Within PBEsol, Al<sub>2</sub>Ga<sub>2</sub>P<sub>3</sub>As (#6) (-0.8% uniaxial deformation along [100]) is found to have a unit cell dimension a of 6.343 Å, a b-axis lattice constant of 3.891 Å, a unit cell dimension c of 6.735 Å, a calculated density of 3.609 g/cm³, a mean nearest-neighbour distance of 2.368 Å and a minimum first-shell distance around Ga of 2.360 Å.

Sn<sub>3</sub>S<sub>2</sub>Se (#164) was studied in MACE-MPA-0 (machine-learned potential) (remark: without LO-TO splitting), where its maximum zone-center phonon frequency (no LO-TO splitting) equals 228 1/cm.

Pb2TiNbO6 (P4/mmm) was studied in LDA, where its V/N equals 12 Å3/atom.

2H-Ag (-1% isotropic strain within the (0001) plane) was studied in revPBE+D3(BJ) (remark: without LO-TO splitting), where its maximum zone-center phonon frequency (no LO-TO splitting) equals 198 1/cm.